- NdNiSb2 (P4/nmm): DFT (r2SCAN) number of electrons in occupied 5p states per Sb atom 3.5, occupied Sb 5p band center relative to the Fermi level -3.15 eV
- tetragonal Y₂Pt₄AlSn₃ (No. 115): DFT (r2SCAN) absorption cross section per unit volume of a small sphere in water from 400 to 700 nm 21 μm²/μm³, absorption cross section per unit volume of a small sphere in water from 700 to 1350 nm 7.6 μm²/μm³
- monoclinic K₂Sc₂HfSe₆ (No. 12): r2SCAN+rVV10 average volume per atom 27.4 Å³ per atom
- LiAgH2F8 (P-1): r2SCAN+rVV10 number of electrons in occupied 4d states per Ag atom 8.3, normalized first moment of the occupied Ag 4d projected density of states about the VBM -5.34 eV, number of electrons in occupied 1s states per H atom 0.2, normalized first moment of the occupied H 1s projected density of states about the VBM -4.81 eV, number of electrons in occupied 2p states per F atom 5.5, normalized first moment of the occupied F 2p projected density of states about the VBM -1.61 eV
- rhombohedral Sc₄Zn₂GaAl (No. 166): DFT (r2SCAN) real dielectric function ε1(633 nm) -0.29, optical dielectric constant (imaginary part, 633 nm) 26
- monoclinic AgAuSbTe₃ (No. 11): hybrid DFT (HSE06) computed band-gap energy 0.00 eV
- SrGeN2 (C2/c): r2SCAN + spin-orbit coupling energy separation of the spin-split valence bands 0.00 meV, valence-band spin-splitting coefficient α 0.00 eV Å, conduction-band spin splitting 0.00 meV, spin-splitting parameter α of the conduction band 0.00 eV Å
- rhombohedral RbGdSe₂ (No. 166): r2SCAN+rVV10 maximum local spin magnetic moment μ_spin within a sphere 6.99 μB
- K3Tb2ErO6 (C2/m): DFT (r2SCAN) average electron effective mass 0.67 m₀
- trigonal NaInPaCl₆ (No. 163): r2SCAN+rVV10 shifted to the HSE06 gap RI (long-wavelength limit) 1.73, electronic contribution to the dielectric constant 2.99, index of refraction at 589 nm 1.76, Δn (long-wavelength limit) 0.004, Δn at 589 nm 0.003, Abbe coefficient 33
- BaRu2B2 (I4/mmm): DFT (r2SCAN) absorption cross section per unit volume of a small sphere in water from 400 to 700 nm 14 μm²/μm³, absorption cross section per unit volume of a small sphere in water from 700 to 1350 nm 6.3 μm²/μm³
- tetragonal CaAu₃Ga₄ (No. 123): DFT (r2SCAN) average Bader volume of Ca 14.7 Å³, average Bader volume of Au 26.7 Å³, average Bader volume of Ga 16.1 Å³